N_i point defect near the SiO2-on-Si3N4 interface (1.2 Å inside a-SiO2 from interface 1, coordinated by 1 N (q = +3) or 3 Si (q = -3)) was studied in HSE (remark: one site in one model; its rebonding leaves an atom further out short of a bond; the defect moves or rebonds away from this site; not converged with the cell's size; its depth differs with its charge; this method missed its lab check), where its transition level above valence band of amorphous Si3N4 (+2/+1) equals 0.29 eV, its transition level below conduction band of amorphous Si3N4 (+2/+1) equals 4.15 eV, its transition level above valence band of amorphous SiO2 (+2/+1) equals 2.70 eV and its transition level below conduction band of amorphous SiO2 (+2/+1) equals 4.77 eV. Within HISS, H interstitial near the amorphous Al2O3/amorphous Si3N4 interface (2.3 Å inside a-Si3N4 from interface 2, coordinated by 1 N (q = +1) or 1 Si (q = -1)) (remark: one site in one model; the same calculation in HSE06 missed its lab check) is found to have a transition level above valence band of amorphous Si3N4 (+1/-1) of 2.84 eV.